First-principles data

r²SCAN+D3(BJ)-ATM run on orthorhombic O3SeSr(100) surface (Pnma), thickness t = 6.2 Å finished: VBM depth below vacuum = 5.83 eV
LDA run on AsRhTi, (110) film, around 8 Å in thickness, indices relative to the ordered structure's axes, outermost As exchanged for P finished: VBM depth below vacuum = 4.30 eV
PBEsol run on trigonal Rb2S4ScY(11-20) surface (P-3m1), thickness t = 5.9 Å finished: VBM depth below vacuum = 4.11 eV
HSE06 run on triclinic CaNbO4(110) surface (P-1), thickness t = 3.7 Å finished: VBM depth below vacuum = 7.12 eV
HISS run on rhombohedral Cd2S3SeZn2(11-20) surface (R3m), thickness t = 6.0 Å finished: VBM depth below vacuum = 6.77 eV
rVV10 run on orthorhombic ClScSe (Pmmn), sheet, 2 layers thick finished: VBM depth below vacuum = 6.15 eV
PBEsol run on orthorhombic Cd3Mg2S3Se2(100) surface (Imm2), thickness t = 8.3 Å finished: VBM depth below vacuum = 5.93 eV
vdW-DF3-opt1 run on Ba2Se4Ti, (100) film, around 7 Å in thickness, indices relative to the ordered structure's axes, outermost Se exchanged for S (remark: doubtful: the smearing may have much effect on the result) finished: VBM depth below vacuum = 4.29 eV